Simulation summary

* Rh5Pt intermetallic (space group No. 189): DFT (PBEsol) elastic stiffness coefficient c33 451.0 GPa, elastic stiffness coefficient c44 77.68 GPa, Hill-averaged Poisson ratio 0.334, polycrystalline longitudinal elastic wave velocity v_l 5.552 km/s, transverse sound velocity v_t of the polycrystalline aggregate 2.775 km/s, Debye temperature Θ_D from the average sound velocity 386.3 K
* titanium aluminum nitride Ti4AlN4 (space group No. 87): r2SCAN meta-GGA elastic stiffness coefficient c33 516.9 GPa, elastic stiffness coefficient c44 137.1 GPa, Hill-averaged Poisson ratio 0.261, polycrystalline longitudinal elastic wave velocity v_l 9.149 km/s, transverse sound velocity v_t of the polycrystalline aggregate 5.203 km/s, Debye temperature Θ_D from the average sound velocity 792.1 K
* strontium mercury germanide SrHg4Ge3 (space group No. 123): r2SCAN meta-GGA elastic stiffness coefficient c33 70.55 GPa, elastic stiffness coefficient c44 18.68 GPa, Hill-averaged Poisson ratio 0.418
* Hf2MnRh intermetallic (space group No. 123): r2SCAN meta-GGA elastic stiffness coefficient c33 348.5 GPa, elastic stiffness coefficient c44 71.39 GPa, Hill-averaged Poisson ratio 0.303, polycrystalline longitudinal elastic wave velocity v_l 4.799 km/s, transverse sound velocity v_t of the polycrystalline aggregate 2.550 km/s, Debye temperature Θ_D from the average sound velocity 335.3 K
* KHF2 (space group P63/mmc), on the lattice of TlHF2: DFT (PBEsol) elastic stiffness coefficient c33 33.40 GPa, elastic stiffness coefficient c44 4.97 GPa, Hill-averaged Poisson ratio 0.245, polycrystalline longitudinal elastic wave velocity v_l 3.439 km/s, transverse sound velocity v_t of the polycrystalline aggregate 1.997 km/s, Debye temperature Θ_D from the average sound velocity 246.3 K
* BaSr3Pd intermetallic (space group No. 107): HSE06 hybrid DFT elastic stiffness coefficient c33 20.65 GPa, elastic stiffness coefficient c44 9.09 GPa, Hill-averaged Poisson ratio 0.223, polycrystalline longitudinal elastic wave velocity v_l 2.797 km/s, transverse sound velocity v_t of the polycrystalline aggregate 1.671 km/s, Debye temperature Θ_D from the average sound velocity 150.8 K
* RhAu3Cu4 intermetallic (space group No. 139): r2SCAN meta-GGA elastic stiffness coefficient c33 178.0 GPa, elastic stiffness coefficient c44 86.17 GPa, Hill-averaged Poisson ratio 0.376, polycrystalline longitudinal elastic wave velocity v_l 4.057 km/s, transverse sound velocity v_t of the polycrystalline aggregate 1.811 km/s, Debye temperature Θ_D from the average sound velocity 252.2 K
* Sc3Pd2Cu intermetallic (space group No. 164): DFT (PBEsol) elastic stiffness coefficient c33 180.7 GPa, elastic stiffness coefficient c44 35.41 GPa, Hill-averaged Poisson ratio 0.347, polycrystalline longitudinal elastic wave velocity v_l 5.029 km/s, transverse sound velocity v_t of the polycrystalline aggregate 2.432 km/s, Debye temperature Θ_D from the average sound velocity 315.4 K